Q: What does r2SCAN give for VCrB₂ in Amm2, No. 38 (m/n superlattice, m = 1, n = 1)?
A: The average distance d_avg from V to the 7 nearest atoms is 2.217 Å.